Simulation summary

H2O + SiH2Cl(SiH3) → HCl + SiH2(OH)(SiH3) (in water), in pure water, 1 M undissociated molecules, continuum solvation only / DLPNO-CCSD(T)/CBS//B3LYP-D4 plus ωB97M-V/SMD solvation (remark: checked against only a few measurements) / Gibbs energy of reaction at 25 °C 12.0 kJ/mol
Al(acac) adsorbed on Co(0001), acac: acetylacetonate / r2SCAN+rVV10//rev-vdW-DF2 (remark: the same calculation in rev-vdW-DF2 missed its lab check) / formation energy (against Al(s), CH4(g), H2O(g) and H2(g)) 2.97 eV
coherently strained Pb film on a WS2 monolayer / r2SCAN+rVV10 / biaxial misfit strain (positive if stretched) (against its own fcc (111)) -9.5 %
reaction Mo(CH2CHCH2)Cp(CO)2* → Mo(CH2CHCH)Cp(CO)2* + H* on Mo(110) precovered with 4.6 H per nm², 1.75 nm² surface supercell / harmonic transition-state theory on optB88-vdW//rev-vdW-DF2 (remark: the same calculation in rev-vdW-DF2 missed its lab check on clean surfaces' barriers; a bond is so stretched that an adsorbate may be little more than its pieces; an adsorbed state may be short-lived; may be too fast, as any rise to the separated fragments isn't counted) / log10 of the forward rate constant in s⁻¹ (200 °C) 7.8 / log10 of the forward rate constant in s⁻¹ (300 °C) 8.7 / log10 of the forward rate constant in s⁻¹ (400 °C) 9.4
rocksalt MgO, P at the O position, charge +1, spin 1, about D3d symmetry, nucleus: O with 6 Mg at 2.10 to 2.16 Å, 2.96 Å from the atom with the most spin, mean of 6 alike / r2SCAN on HSE06 geometries (remark: in a test radical the isotropic part was over 25% off the all-electron value) / isotropic ¹⁷O hyperfine coupling a -14.3 MHz / axial ¹⁷O hyperfine coupling b (A∥ = a + 2b) -6.76 MHz
electron-induced dipolar dissociation of gaseous TaOF3 into O⁻ and TaF3⁺ / PBE0-D3(BJ)//ωB97X-D3(BJ) (remark: not checked against measurements) / thermochemical threshold energy at 0 K 14.63 eV
am-InGaZnO4, O atom (neighbours Zn at 1.86 Å (which has 4 O), Ga at 2.03 Å (6 O), Zn at 2.11 Å (5 O), In at 2.24 Å (6 O)), defect-free quenched configuration #7, spectral broadening 1 eV, measured ZnO peak used as the energy calibration standard / r2SCAN with a full core hole (remark: not checked against measurements; a learned potential made the glass) / peak cross-section of the O K-edge absorption (1st of 2 peaks) 1.11 Mb / peak cross-section of the O K-edge absorption (2nd of 2 peaks) 0.85 Mb
bare Ag(111), ordered monolayer of the thiol C8H18S (R-SH → RS* + ½ H2, R = octyl), 5.56 molecules per nm², 2 per cell / BEEF-vdW on rev-vdW-DF2 geometries (remark: this kind of calculation missed its lab check; without the metal adatoms that real thiolates bind; such changes were mostly too negative) / change in work function on coating -0.69 eV
bare TiN(100) surface, reaction Mo(NtBu)2(NMe2)2 → Mo(NtBu)2(NMe2)* + NMe2* (Mo(NtBu)2(NMe2)2 = bis(tert-butylimido)bis(dimethylamido)molybdenum) at a full inhibitor layer of acetic acid (bound by AcOH → C2H3O2* + ½ H2; 5.6 per nm²), 1.78 nm² surface unit cell, gas-phase pressure of 10 Pa / transition-state theory on optB88-vdW//r2SCAN+rVV10 (remark: not checked against measurements; a higher saddle may lie on the way; a surface atom is drawn up, over an unknown barrier; from a constrained structure, not a true saddle; its electronic state is in doubt; the inhibitors move aside, over an unknown barrier; with estimated vibrations) / log10 of the rate constant of the reaction from the adsorbed state in s⁻¹ (250 °C) -24.6
non-polar orthorhombic (Pbcn) HfO2 with Fe on 12.5% of the cation sites and compensating vacancies on 3.12% of the O sites, stress-free, one quasi-random Hf28Fe4O62 cell / r2SCAN+rVV10 (remark: not checked against measurements) / shortest edge of the pseudocubic cell 4.907 Å / middle edge of the pseudocubic cell 5.171 Å / longest edge of the pseudocubic cell 5.615 Å
reaction [Sr(H2O)9]²⁺ + C3H2O4²⁻ ⇌ [Sr(C3H2O4)(H2O)6] + 3 H2O in aqueous solution, ligand, in any protonation state: malonate / ωB97M-V/SMD//B3LYP-D4 with 12 explicit outer waters (remark: this method missed its lab check; the method's mean absolute error on like measurements is 1.8 log units) / log10 of the binding constant at 25 °C 0.4 / standard Gibbs energy of reaction at 25 °C -2.2 kJ/mol
HfO2 [Pca21], N on O's site, charge 0, spin 1/2, on the O site with 3 Hf at a mean 2.10 Å, about C1 symmetry, nucleus: O with 4 Hf at 2.13 to 2.24 Å, 2.78 Å from the atom with the most spin / hybrid DFT (HSE06) (remark: the electron may be partly the host's own) / principal ¹⁷O hyperfine value (smallest in size) -6.51 MHz / principal ¹⁷O hyperfine value (middle in size) -6.57 MHz / principal ¹⁷O hyperfine value (largest in size) -19.1 MHz / core-polarization part of the isotropic ¹⁷O hyperfine coupling 3.13 MHz
an O vacancy with added F near the interface of Al2O3 on Al0.25Ga0.75N(0001), 0.8 Å into the amorphous Al2O3 from interface 1, the Ga face, (0001), of Al0.25Ga0.75N against Al2O3 / DFT (r2SCAN) (remark: one site in one model; a nearby site is lower; a lower state of another sort isn't counted; a lower structure may be missing; not checked against measurements) / binding energy (positive if bound) relative to interstitial F 5.2 Å into the amorphous Al2O3 (Fermi level at the VBM of Al0.25Ga0.75N) 2.31 eV / binding energy (positive if bound) relative to interstitial F 5.2 Å into the amorphous Al2O3 (Fermi level at mid-gap of Al0.25Ga0.75N) 2.31 eV
4H-SiC [No. 186], Be at the C position, quasi-cubic (k) C site, total magnetic moment 0 μB for q = +2 and 1 μB for q = +1, metastable configuration for q = +1 / hybrid DFT (HSE06) (remark: it has rearranged away from the named sites; one charge is never the lowest (negative U); such values missed their lab check) / emission width at 0 K (electron capture at charge +2) 0.37 eV / emission width at 0 K (hole capture at charge +1) 0.39 eV
gas-phase dissociation MoCpF⁻ → MoF + Cp⁻ / ωB97M-V//ωB97X-D3(BJ) (remark: not checked against measurements) / dissociation energy at 0 K 2.77 eV
gas-phase dissociation CoCl2(py) → CoCl2 + pyridine, py: pyridine / PBE0-D3(BJ)//ωB97X-D3(BJ) (remark: not checked against measurements) / bond dissociation energy at 0 K 1.34 eV
Si(100)-(2×1), with one NH2 and one H on each dimer, and every NH2 on the same side of the row, Cl atom (bonded to Si of the surface; accepting an H bond from N) of reacted SiH2Cl2 (split into ClH4NSi (with NH2 from the slab, with no bond to the surface) and Cl (on Si)), coverage 0.85 per nm² / HSE06 ΔSCF on r2SCAN+rVV10 geometries (remark: its lab check passed, but had no case like this; other products may be lower) / core-level Cl 2p3/2 binding energy (from the vacuum level of the adsorbate-free surface, calibrated to one measured line) 203.42 eV
Ru2Al3 [No. 139] / RPBE on rescaled r2SCAN geometries / formation energy -0.68 eV per atom
gaseous CuF(OH), name: fluoro(hydroxo)copper / ωB97M-V//ωB97X-D3(BJ) / Cu 3d share of the orbital emptied by vertical ionization 63 % / F 2p share of the orbital emptied by vertical ionization 17 % / Cu 4s share of the orbital emptied by vertical ionization 13 % / O 2p share of the orbital emptied by vertical ionization 4 % / root-mean-square radius of the orbital emptied by vertical ionization 1.1 Å
germanium-doped GaAs (F-43m) with a dopant concentration of 8.1×10²⁰ atoms/cm³ (3.7% of the gallium replaced), periodically repeated neutral dopants, lattice constants fixed at the undoped r2SCAN values, no SOC / LAK on r2SCAN geometries (remark: not checked against measurements; its carriers are neither clearly free nor bound) / energy of the conduction valley at L relative to the band edge (undoped host) 0.272 eV
Al(CH3CH(CH2)CH3)Cl2 adsorbed on Al/Ir-terminated IrAl(110) / optB88-vdW//rev-vdW-DF2 (remark: the same calculation in rev-vdW-DF2 missed its lab check) / adsorption energy (negative if bound) -2.21 eV / formation energy (against Al(s), CH4(g), HCl(g) and H2(g)) -2.07 eV
SiOCH, modeled as methylated amorphous SiO2 with 2.8 Si-CH3 and 1.4 OH per nm², reaction C2F3O2* + H2 → CF3COOH + H* at a full inhibitor layer of CF3COOH (bound by CF3COOH + OH* → C2O2F3* + H2O; 0.7 per nm²), 1.45 nm² surface unit cell / r2SCAN+rVV10 (remark: one patch of a glass that a learned potential made; the slab may have a lower form) / length of the new H-Si bond in the product 1.47 Å
w-AlN, defect pair of Y at the Al position and a vacant Al site, total magnetic moment 1 μB for q = -2 and 0 μB for q = -3, metastable configuration at q = -2 / hybrid DFT (HSE06) (remark: such energies were too low in their lab check) / vertical emission energy if radiative (electron capture at charge -2) 2.06 eV / vertical photoionization energy (electron release from charge -3) 3.65 eV / vertical emission energy if radiative (hole capture at charge -3) 1.94 eV / vertical photoionization energy (hole release from charge -2) 3.53 eV
the gas-phase reaction Pt(CH3)2(cod) → Pt(cyclo[CH2CH2CHCHCH2CHCHCH])(CH3) + CH4, cod: 1,5-cyclooctadiene / transition-state theory on ωB97M(2)//PBE0-D3(BJ) with Lindemann falloff (remark: the same calculation in ωB97M-V missed its lab check on main-group rates; a bond opens before this saddle, over an unknown barrier) / log10 of an upper bound on the rate constant in s⁻¹ (300 °C, in 100 Pa of N2) -7.4
HfCp2Me2 adsorbed on Ru(0001), with a quarter layer of O in hcp hollows (2×2), coverage 0.99 per nm², reacted: split into HfC11H13 (on O) and CH3 (on Ru), 1 Hf-C bond opened / rev-vdW-DF2 (remark: not checked against measurements; other products may be lower) / reactive adsorption energy from the gas (negative if exothermic) -2.26 eV
CoAl [No. 221], freestanding 1.27 nm (100) film, 9-layer slab, Al-terminated on both sides / DFT-PBEsol (remark: not checked against measurements) / excess energy over the bulk crystal (0 K, surplus atoms referred to Al metal) 0.167 eV/atom / excess energy per nominal surface area (0 K, surplus atoms referred to Al metal) 1.51 J/m²
adlayer of NbCp on Si-terminated NbSi2(10-12), 1.53 nm² surface supercell / rev-vdW-DF2 / work function (0.7 per nm²) 4.38 eV / mean Bader charge per adsorbate (0.7 per nm²) 0.70 e / work function (1.3 per nm²) 4.10 eV / mean Bader charge per adsorbate (1.3 per nm²) 0.65 e
the reaction SiI3OH* → SiI3* + OH* on Si-terminated Mo3Si(110) / rev-vdW-DF2 (remark: not checked against measurements) / reaction energy (each species adsorbed separately) 0.02 eV
H at an interstitial site in amorphous In-Ga-Zn oxide (In:Ga:Zn = 1:4:1 at. ratio), number of atoms: 174, sample index: 8 / HSE06 (relaxed in HSE06) (remark: a learned potential made the glass; not checked against measurements; the RPA puts such levels lower in energy) / transition level below conduction band (+1/-1, between each charge's most stable site, counting only the hydride at -1) -0.54 eV / transition level below conduction band (+1/-1, between each charge's most stable site) -0.24 eV
F-43m 3C-SiC with Ge impurities filling 6.25% of the C sites (N_Ge = 3.0×10²¹ cm⁻³), periodically repeated neutral dopants, lattice constants fixed at the undoped r2SCAN values, no SOC / DFT (r2SCAN) (remark: not checked against measurements; the conduction band edge is ill-defined) / shift on doping of the lowest level into which the conduction band edge splits -0.441 eV / spectral weight of the lowest level into which the conduction band edge splits 31 % / shift on doping of the second-lowest level into which the conduction band edge splits 0.118 eV / spectral weight of the second-lowest level into which the conduction band edge splits 65 %
CH2CHCCH2_ads on iridium (211) / optB88-vdW//rev-vdW-DF2 (remark: the same calculation in rev-vdW-DF2 missed its lab check) / formation energy (against CH4(g) and H2(g)) 2.44 eV
excess Na atom in non-crystalline Si2N2O, E_F at midgap / HSE06 on r2SCAN geometries (remark: not checked against measurements; a learned potential made the glass; the guest binds to a flaw of the glass in some cells) / most stable charge state 1 e